According to PBEsol, the (100) surface of Cu3In2AlO6 (C2/m) (14.1 Å film) has an electron affinity of 5.55 eV.

According to PBE, Ga4TeSeS2 (Pm) has a hole mass (harmonic mean over directions) of 0.814 m_e, a shear modulus (Hill average) of 15.23 GPa, a Young's modulus (Hill average) of 39.51 GPa, a highest zone-centre vibration of the computed cell of 341.0 cm⁻¹, an energy of mixing from Ga2SeS and Ga2TeS in the Pmn21 structure of 6.282 meV/atom and a Poisson's ratio (Hill average) of 0.297.

At the PBEsol level, Ga replacing Si in WSiC$_{2}$ (No. 186) (1 in 8) shows a density of states within about 0.4 eV of the Fermi level of 0.359 states/eV per atom.

According to PBE, W$_{2}$MoS$_{3}$O$_{6}$ (No. 65) (remark: doubtful: the cell and its end members may not have kept one structure) has an energy of mixing from W2MoO9 and W2MoS9 in the Cmmm structure of 220.5 meV/atom.

At the LDA level, K$_{3}$NaTe$_{2}$O$_{8}$ (No. 164) shows a calculated band gap of 2.50 eV.

According to PET-OMat-S (machine-learned potential), a neutral S interstitial in Mo2SSe3 (P3m1) (24-atom cell, from the pure elements) (remark: doubtful: it includes the strain energy of another functional's geometry) has a defect formation energy of 2.61 eV.

According to PBE+D3, a neutral Sn-on-Si antisite (site 4 of 4) in SnSi$_{4}$C$_{5}$ (No. 160) (40-atom cell) has a calculated widest gap near the Fermi level of 1.121 eV and a calculated gap between filled and empty levels of 1.121 eV.

At the HSE06@PBE level, the (11-20) surface of K4HgP2 (R-3m) (5.6 Å film) shows an ionization potential of 2.48 eV.